crystal  symmetry  case  theory  remark  result
fluorinated silica glass (SiOF) at 7 at.% F (simulated as Si36F8O68)  -  reaction Si-F + H2S → Si-SH + HF of one molecule with one Si-F bond, lowest value found among bonds of this type  PBE0-D3(BJ) on r²SCAN+rVV10 geometries  barely checked against measurements; the glass is a bond-switching model; probably about 0.2 eV too low, to judge by coupled cluster on molecules  relative TS energy ΔETS (w.r.t. the gas-phase reactant and guest-free glass) 1.52 eV
surface Al(CH3)3 splitting into Al(CH3)2 and CH3, all adsorbed, on Al/Ir-terminated IrAl(110) precovered with 7.8 CH3 per nm²  -  periodic surface cell of 1.02 square nanometres  harmonic transition-state theory on r²SCAN+rVV10//rev-vdW-DF2  the same calculation in rev-vdW-DF2 missed its lab check on clean surfaces' barriers; an adsorbed state may be short-lived; the surface itself rearranges; the layer rearranges into a higher form than its reference, and a lower one may exist; getting through the layer probably has a higher barrier; no saddle was found on the path  log10 of the forward rate coefficient in s⁻¹ at 200 °C -6.9; log10 of the forward rate coefficient in s⁻¹ at 300 °C -3.9; log10 of the forward rate coefficient in s⁻¹ at 400 °C -1.9; common logarithm of the rate constant of the back reaction in s⁻¹ per site, at 300 °C and unit coverages 5.1
hexagonal La2O3  P-3m1  N on O's site next to a vacancy of O, charge 0, spin 1/2, on the O site with 6 La at a mean 2.73 Å and the O site with 4 La at a mean 2.39 Å, about Cs symmetry, nucleus: La with 6 O at 2.36 to 2.85 Å and 1 N at 2.41 Å, 5.49 Å from the atom with the most spin  r²SCAN on HSE06 geometries  -  N↑ − N↓ in the atom's Voronoi cell 0.002 electrons
an extra Mo atom in amorphous ZrSiO4  -  charge +2, mean over cells  r²SCAN+rVV10 on r²SCAN geometries  not checked against measurements; a learned potential made the glass  energy barrier to migrate 10 Å from the most stable site 2.49 eV
a-InZnO (In:Zn = 1:5)  -  Zn atom (bonded to 4 O; to 5 O without the defect; 2.50 Å from the defect) at an O vacancy (charge 0; the missing O was bonded to 4 Zn; nearest metals Zn at 1.6 Å, Zn at 1.7 Å, Zn at 1.8 Å, Zn at 2.5 Å and In at 3.0 Å)  HSE06 on r²SCAN geometries  such values missed their lab check; a learned potential made the glass; it may ionize in a larger cell  ⁶⁷Zn C_Q -20.1 MHz
supported Fe_3 cluster on bare β-phase Si3N4(0001)  -  lowest-lying isomer found, unreacted with the support  PBEsol  the same calculation in r2SCAN+rVV10 missed its lab check; the surface is metastable, as it has a lower form  energy released per atom when isolated adatoms aggregate into the cluster (positive if exothermic) 0.03 eV; energy to remove one atom from the cluster as an isolated adatom 0.35 eV; energy per atom relative to the bulk metal 0.48 eV; binding energy per atom relative to free atoms (positive = bound) 5.18 eV
wurtzite GaN  P63mc  K on Ga's site, charge 0, spin 1, about Cs symmetry, nucleus: K with 5 N at 2.35 to 3.05 Å, part of the defect, 2.35 Å from the atom with the most spin  HSE06  -  N↑ − N↓ in the atom's Voronoi cell 0.080 electrons; site-projected net spin of s character (PAW sphere) 0.004 electrons; spin-up minus spin-down p occupation in the atom's PAW sphere 0.036 electrons; atomic d spin population ρd (PAW sphere) 0.019 electrons
t-Te  -  Ti at an interstitial site (Ti_{i})  HSE06  -  d_min(Ti–Te), q = +3 2.78 Å
oxidation of the Si-Ge bond of SiH(GeH3)(OH)-GeH3, a molecular model of SiGe, by CH₃C(O)OOH with HF in aqueous solution  -  3 explicit H2O added, c(etchant) = 1 mol/L, etchant parts already associated, alternative path other than the lowest, multistep oxidation  r²SCAN-D4/SMD//B3LYP-D4  this method missed its lab check; ωB97M-V's barriers for Ge and SiGe are far above those from measured etch rates  overall free-energy barrier ΔG‡ (25 °C, largest climb from the reactants or any earlier minimum) 55.7 kJ mol⁻¹
Si(100)(2×1) with 0.5 ML NH2 and 0.5 ML H paired on each dimer, with NH2 confined to one side of the row  -  surface N atom (bonded to 2 H and Si, and to Si of the adsorbate; level with the adsorbate-free surface's top heavy atom) beside intact adsorbed SiCl4, at a coverage of 0.85/nm²  r²SCAN ΔSCF on r²SCAN+rVV10 geometries  its lab check passed, but had no case like this  N 1s core-level binding energy (CLBE, from the surface's pre-adsorption vacuum level, aligned to one measured peak) 403.81 eV
h-BN  -  B-N pair (B_{N}–N_{B}), at the measured lattice, charge 0, C1 but nearly Cs symmetry, atom: the defect's B, with 2 N and 1 B as neighbours  r2SCAN  -  largest eigenvalue of the on-site force-constant matrix (all other atoms held fixed) 75.0 eV/Å²; middle eigenvalue of the on-site force-constant matrix with all other atoms held fixed 40.1 eV/Å²; on-site IFC (softest axis, other atoms fixed) 8.50 eV/Å²
amorphous Ga-Zn oxide (Ga:Zn = 2:1)  -  Ga atom (bonded to 4 O; 3.79 Å from the defect) at an O vacancy with one H 2.2 Å away (charge -1; as H on metal; the missing O was bonded to 2 Ga and 1 Zn; the metals nearest to the vacant site are Ga at 1.2 Å, Zn at 1.9 Å, Ga at 2.4 Å, Ga at 2.7 Å and Zn at 3.1 Å)  HSE06 on r²SCAN geometries  such values missed their lab check; a learned potential made the glass; metals trap two of the electrons  nuclear quadrupole coupling constant C_Q of ⁷¹Ga 20.2 MHz
interstitial B in the subsurface of Si-terminated tetragonal WSi2(112)  -  1.2 B atoms/nm², lowest-energy site 2.15–4.3 Å below the surface  rev-vdW-DF2  this method missed its lab check on pure metals  absorption energy of B relative to BH3(g) − 3/2 H2(g) (negative = exothermic) -0.17 eV
elementary step cyclo[CH2CH2CHCHCHCHCHCH]* → cyclo[CH2CHCHCHCHCHCHCH]* + H* on η2-phase CuAl(001) with mixed Al/Cu termination (lattice setting b < c < a)  -  -  harmonic transition-state theory on RPBE//rev-vdW-DF2  -  log10 of the forward rate coefficient in s⁻¹ at 200 °C -0.2; log10 of the forward rate coefficient in s⁻¹ at 300 °C 2.1; log10 of the forward rate coefficient in s⁻¹ at 400 °C 3.7; common logarithm of the rate constant of the back reaction in s⁻¹ per site, at 300 °C and unit coverages 5.7; log10 γ at 300 °C, γ = reaction probability per gas-surface collision -4.3
gaseous P(OH)(OiPr)  -  name: hydroxo(isopropoxo)phosphorus  ωB97M-V//ωB97X-D3(BJ)  not checked against measurements; a ground state's spin is unsure  AEA (anion consists of loosely bound fragments) 0.51 eV
adsorbed AlCl3 on the aluminum-terminated (100) surface of RuAl already bearing 1.9 PF3 per square nanometer  -  periodic surface cell of 1.07 square nanometres  rev-vdW-DF2  -  shortest Al-Ru distance (adsorbate Al, surface Ru) 2.52 Å; minimum Al-Al bond length between adsorbate and surface 2.79 Å; shortest Cl-Al distance (adsorbate Cl, surface Al) 2.35 Å; max. Al-Cl bond length (adsorbate) 2.31 Å
solid Sr(C14H23)2(thf) (C14H23 has SMILES CC(C)c1cc(C(C)C)c(C(C)C)[cH-]1)  -  molecular crystal, sp. gr. C2/c, Z(primitive) = 2  rev-vdW-DF2  this method missed its lab check on differences between like compounds; this functional's sublimation energies depend on the pseudopotentials  enthalpy of sublimation at 298 K 178.5 kJ mol⁻¹
aniline adsorbed on bare amorphous Al2O3  -  0.90 intact molecules per nm²  r²SCAN+rVV10  one small patch, and a learned potential made the glass  Q_Bader(adsorbate), net 0.03 e; vacuum energy level shift on adsorption -1.25 eV
HfS2  P-3m1  1T polytype, uniaxial tension along [10-10], all other stress components relaxed  optB88-vdW  past the first instability in r2SCAN+rVV10  true axial stress σt under 15% tensile strain 14.6 GPa; true axial stress σt under 17.5% tensile strain 15.8 GPa; true axial stress σt under 20% tensile strain 16.4 GPa; true axial stress σt under 22.5% tensile strain 16.7 GPa; true axial stress σt under 25% tensile strain 16.6 GPa; true axial stress σt under 27.5% tensile strain 16.3 GPa
GaSb (F-43m) at a substitutional Y doping level of 5.5×10²⁰ cm⁻³ (Ga-site dopant fraction x = 3.12%)  -  neutral impurity centers of point symmetry 3m, periodically repeated, lattice vectors from the r2SCAN+rVV10 pristine crystal  r2SCAN  another form is close in energy, and other methods may prefer it  mean linear eigenstrain of the cell 0.162 %; ratio of linear lattice strain to dopant concentration, ε/N 2.95 Å^3
clean amorphous InGaZnO4 surface  -  one impact of a neutral 15 eV Ar atom, incidence angle 0° from the normal, aiming point displaced 0.1 Å from the centre of the widest gap between the outermost atoms, closest approach of the incident line 1.13 Å to O 1.8 Å down and 1.83 Å to Zn 2.4 Å down from the top, substrate temperature 0 K, at the moment of largest force on the projectile  RPBE on r²SCAN geometries  not checked against measurements; one trajectory, not a mean; a learned potential made the glass  potential energy U, with U = 0 for the slab at rest and the projectile infinitely far away 4.06 eV
half-monolayer (2×1) phase of O in triply coordinated sites on Mo(110)  -  C atom (in C3H8N; bonded to 2 H, N and C) of reacted Zr(NEtMe)4 (split into C9H24N3Zr (on Mo and O) and C3H8N (on Mo)), at a coverage of 0.55/nm²  RPBE ΔSCF on r²SCAN+rVV10 geometries  its lab check passed, but had no case like this; other products may be lower  EB(C 1s) (EF = 0, calibrated to one experimental line) 285.20 eV
monoclinic P21/c Hf0.5Zr0.5O2 co-doped with Y (12.5%) and Mo (6.25%) on the cation sublattice  -  0 GPa, Hf13Zr13Y4Mo2O64 quasirandom supercell, single configuration  r2SCAN  not checked against measurements  mean electronic dielectric constant 4.84
dissociation of adsorbed SiH3Cl into SiH2Cl* and H* on the Ni/Si-terminated (111) surface of NiSi at a Cp precoverage of 1.9 nm⁻²  -  periodic surface cell of 1.54 square nanometres  harmonic transition-state theory on optB88-vdW//rev-vdW-DF2  the same calculation in rev-vdW-DF2 missed its lab check on clean surfaces' barriers; an adsorbed state may be short-lived; the surface itself rearranges  log10 of the forward rate coefficient in s⁻¹ at 200 °C 9.9; log10 of the forward rate coefficient in s⁻¹ at 300 °C 10.3; log10 of the forward rate coefficient in s⁻¹ at 400 °C 10.6
the gas-phase oxidative addition RhCl(CO)2 + HBr → RhHBrCl(CO)2  -  -  transition-state theory with Eckart tunneling on r²SCAN-D4//ωB97X-D3(BJ)  the same calculation in ωB97M-V missed its lab check on rates; overstated, as the saddle lies below the reactants; may be far slower at low pressure  log10(k∞/cm³ molecule⁻¹ s⁻¹) at 100 °C -9.5; log10(k∞/cm³ molecule⁻¹ s⁻¹) at 200 °C -9.5; log10(k∞/cm³ molecule⁻¹ s⁻¹) at 300 °C -9.6; log10(k∞/cm³ molecule⁻¹ s⁻¹) at 400 °C -9.9
Cl interstitial near the amorphous HfO2/amorphous InGaZn4O7 interface  -  3.2 Å into the amorphous InGaZn4O7 from interface 2, bonded to 3 Hf + 1 In + 1 Zn at charge +3, bonded to 2 Zn at charge -1  HSE06  one site in one model; the glass itself may hold the carrier; not converged with the cell's size; this method missed its lab check; includes rebonding  offset ΔQ of the potential energy minima in the configuration coordinate diagram, +1/-1 17.0 amu^½ Å
SiH2CH3 adsorbed on Si-terminated TaSi2(10-12) precovered with 9.2 Cl per nm²  -  periodic surface cell of 1.53 square nanometres  rev-vdW-DF2  the surface itself rearranges; the layer rearranges into a higher form than its reference, and a lower one may exist; an adsorbed state may be short-lived; the layer has a lower arrangement that the search missed; may include a further rebuilding of the surface; the layer is metastable  minimum Si-Si bond length between adsorbate and surface 2.38 Å; adsorbate C–H bond length 1.10 Å; adsorbate C–Si bond length 1.87 Å; adsorbate Si–H bond length 1.49 Å
Nb  Im-3m  free-standing (110) nanofilm (thickness 3.99 nm), thickness of 17 atomic planes  r2SCAN  -  separation of atomic planes 1 and 2 from the top after relaxation 2.241 Å; separation of atomic planes 2 and 3 from the top after relaxation 2.352 Å; separation of atomic planes 3 and 4 from the top after relaxation 2.335 Å
AlGaSb2  P-4m2  W at an interstitial site (W_{i}), alloy with an ordered atomic arrangement  HSE06  a lower state may be missing; spin-orbit coupling matters here, and is left out; less sure for a partly filled d or f shell; this method missed its lab check  transition level ε(+/0) measured from the VBM 0.52 eV; transition level ε(+/0) measured down from the CBM 0.57 eV
Bi/Li-substituted SrZrO3 in the perovskite structure (1 Sr-site Bi and 1 Sr-site Li per 8 f.u.)  -  lowest in energy of the configurations tested, no applied stress, space group Pm, referred to pseudocubic axes a ≤ b ≤ c  PBEsol  the same calculation in PBEsol on the r2SCAN+rVV10 structure missed its lab check  high-frequency dielectric constant along a 4.85; high-frequency relative permittivity ε∞ in the b direction 4.80; c-axis electronic dielectric constant 4.89
HF attack on an AlCl2(H2O)-PH2 cluster representing AlP with Al–P bond rupture in aqueous medium  -  extra explicit waters: 3, etchant: 1 M, path: new group binds to the metal first  ωB97M-V/C-PCM//B3LYP-D4  this method missed its lab check; the change with temperature is unreliable; the metal has fewer neighbors than in many solids, so may react far more easily than its film; the metal may hold too few waters; ωB97M-V's barriers on metals are below measured ones  log10 of the pseudo-first-order Eyring rate constant per bond in s⁻¹ at 80 °C and 1 mol/L etchant 4.0
a-InGaO (In:Ga = 1:5)  -  O atom (bonded to 1 In and 2 Ga at 1.84 to 2.08 Å), pristine structure from quench run 3  r²SCAN with semicore states  such values missed their lab check; a learned potential made the glass  electric quadrupole coupling constant C_Q of the O-17 nucleus 4.48 MHz